Simulation summary

At the HSE06 level, the barium lead telluride BaPb₂Te₃ (Immm) shows a highest zone-center phonon frequency of the computed cell of 135.7 1/cm.
At the HSE06 level, Ba₂La₂Cu₂S₄TeSe (Amm2) shows a highest zone-center phonon frequency of the computed cell of 262.8 1/cm.
At the SevenNet-0 (machine-learned potential) level, Cd₂SiO₄ (cadmium orthosilicate) (Pbam) shows a highest zone-center phonon frequency of the computed cell of 728.9 1/cm.
At the HSE06 level, Cu₄TiTe₂S₂ (Fmm2) shows a highest zone-center phonon frequency of the computed cell of 384.9 1/cm and an alloy formation enthalpy from the I4̄2m parent compounds Cu₄TiS₄ and Cu₄TiTe₄ of 35.52 meV/atom.
According to HSE06, Na2MnSnS4 (I-4) (+2% biaxial strain in the (001) plane) has a highest zone-center phonon frequency of the computed cell of 364.6 1/cm, a largest local magnetic moment (spin contribution) of 4.465 μB, an energy relative to the unstrained structure of 1.282 meV/atom and an average in-plane stress (tensile positive) of 0.405 GPa.
According to HSE06, BaSrTi₂O₆ (BST 50/50) (Fm3̄m) has a highest zone-center phonon frequency of the computed cell of 812.0 1/cm.
According to HSE06, LiAlTe₂ (lithium aluminum ditelluride) (I4̄2d) has a highest zone-center phonon frequency of the computed cell of 341.1 1/cm.
At the MACE-MPA-0 (machine-learned potential) level, Pt3Rh (Pm-3m) shows a highest zone-center phonon frequency of the computed cell of 207.3 1/cm.